Simulation summary

Cr3Ga (space group Pm-3n), substitutional germanium impurity at the gallium site (Ge_{Ga}), substitution level 1/8 by TPSS -> DOS within ~0.4 eV of EF 0.672 states/eV per atom
ordered Ta0.5Nb0.5C (space group P-6m2) by DFT (LDA) -> DOS within ~0.4 eV of EF 0.407 states/eV per atom
LiPd3 (space group Pm-3m), substitutional indium impurity at the lithium site (In_{Li}), substitution level 1/8 by revPBE -> DOS within ~0.4 eV of EF 0.843 states/eV per atom
Mo5As4 (space group I4/m), neutral As vacancy, 27-atom cell by DFT-PBEsol -> DOS within ~0.4 eV of EF 0.582 states/eV per atom
MoN7W6 (space group P-6m2) by DFT-PBE -> DOS within ~0.4 eV of EF 0.521 states/eV per atom
BaNiS2 (space group P4/nmm) by DFT (r2SCAN) -> DOS within ~0.4 eV of EF 0.511 states/eV per atom
θ-CuGa2 (space group P4/mmm) by vdW-DF-C09 -> DOS within ~0.4 eV of EF 0.236 states/eV per atom
CuO2Zn (space group P3m1), substitutional phosphorus impurity at the oxygen site (P_{O}) (next to 3 Cu and 1 Zn), substitution level 1/18 by DFT (LDA) -> DOS within ~0.4 eV of EF 0.624 states/eV per atom
AgAlLi2 (space group F-43m), neutral lithium vacancy (V_{Li}) (next to 4 Ag and 4 Li), 32-atom supercell by DFT (LDA) -> DOS within ~0.4 eV of EF 0.340 states/eV per atom
SiTi (space group Cmmm) by DFT-PBE -> DOS within ~0.4 eV of EF 0.627 states/eV per atom
AlGa3N2P2 (space group P3m1), neutral aluminum antisite on the gallium site (Al_{Ga}) (site 1 of 3), +2.4% biaxial strain in the (0001) plane, 32-atom supercell by r2SCAN+D4 -> DOS within ~0.4 eV of EF 0.048 states/eV per atom
SrCu2O3 (space group Pmmn) by DFT (r2SCAN) -> DOS within ~0.4 eV of EF 0.292 states/eV per atom
AsBiInSb (space group R3m), neutral arsenic antisite on the indium site (As_{In}), 28-atom supercell by DFT (r2SCAN) -> DOS within ~0.4 eV of EF 0.500 states/eV per atom
InGaSe2 (space group P4/mmm), I substituting for Se (next to 2 Ga and 4 In), 1 in 16 by DFT-PBEsol -> DOS within ~0.4 eV of EF 0.406 states/eV per atom
ordered W0.25Mo0.75Te2 (space group Pm), substitutional antimony impurity at the tellurium site (Sb_{Te}) (site 1 of 8), 12.5% Sb doping by WC -> DOS within ~0.4 eV of EF 0.332 states/eV per atom
HfN3TiZr (space group P3m1), substitutional manganese impurity at the titanium site (Mn_{Ti}), substitution level 1/4 by DFT-PBE (remark: doubtful) -> DOS within ~0.4 eV of EF 0.388 states/eV per atom
MoSi4Ti2W (space group Pmm2), substitutional vanadium impurity at the titanium site (next to 4 Mo, 6 Si and 2 Ti), substitution level 1/8 by DFT-PBEsol -> DOS within ~0.4 eV of EF 0.467 states/eV per atom
BiNb6Sb (space group Pm-3), substitutional cadmium impurity at the antimony site (Cd_{Sb}), substitution level 1/4 by DFT-PBEsol (remark: doubtful) -> DOS within ~0.4 eV of EF 0.754 states/eV per atom
Co6Ir3Pd (space group Pm) by DFT-PBEsol -> DOS within ~0.4 eV of EF 1.282 states/eV per atom, DOS spin polarization near EF -28.33 %, maximum site-projected spin moment 1.798 μB, ΔH_mix relative to Ir2Co3 (R-3m) and Pd2Co3 (R-3m) 17.81 meV per atom
ordered Hf0.5Ti0.5Se2 (space group P-3m1), substitutional bismuth impurity at the selenium site (Bi_{Se}) (next to 3 Ti), substitution level 1/16 by PBE+D3(BJ) (remark: doubtful: the average over energy may be far from the value at the Fermi level itself, and can even change the other way) -> DOS within ~0.4 eV of EF 0.369 states/eV per atom
TiNb4CN4 (space group C2/m), neutral C interstitial, 30-atom cell by SCAN -> DOS within ~0.4 eV of EF 0.357 states/eV per atom
MoNbS2Se2 (space group P-6m2) by GFN1-xTB (tight binding) -> DOS within ~0.4 eV of EF 0.601 states/eV per atom
AgSe (space group F-43m), substitutional cadmium impurity at the silver site (Cd_{Ag}), substitution level 1/16 by r2SCAN+D3(BJ) -> DOS within ~0.4 eV of EF 0.766 states/eV per atom
AlNi (space group R-3m) by revPBE -> DOS within ~0.4 eV of EF 0.446 states/eV per atom
AlC2Ti3 (space group P63/mmc), substitutional boron impurity at the carbon site (B_{C}), 8.33% B doping by DFT-PBE -> DOS within ~0.4 eV of EF 0.346 states/eV per atom
WC-type NNb, substitutional tantalum impurity at the niobium site (Ta_{Nb}), 25% Ta doping by LDA+SOC -> DOS within ~0.4 eV of EF 0.119 states/eV per atom
AgCu5Sn2 (space group Pmm2) by DFT-PBEsol -> DOS within ~0.4 eV of EF 0.254 states/eV per atom
CGeSi2 (space group Pmm2), substitutional gallium impurity at the silicon site (Ga_{Si}) (next to 2 Ge and 2 Si), substitution level 1/16 by DFT-PBE -> DOS within ~0.4 eV of EF 0.185 states/eV per atom
InGaBAs3 (space group P3m1) by DFT-PBE -> DOS within ~0.4 eV of EF 0.069 states/eV per atom
C5GeSi5Sn (space group P3m1), substitutional gallium impurity at the silicon site (Ga_{Si}) (site 1 of 5), substitution level 1/20 by DFT-PBE -> DOS within ~0.4 eV of EF 0.093 states/eV per atom
NaCl-type CHf, substitutional oxygen impurity at the carbon site (O_{C}), substitution level 1/16 by DFT-PBE -> DOS within ~0.4 eV of EF 0.165 states/eV per atom
C5HfTa4 (space group C2/m) by r2SCAN+rVV10 -> DOS within ~0.4 eV of EF 0.263 states/eV per atom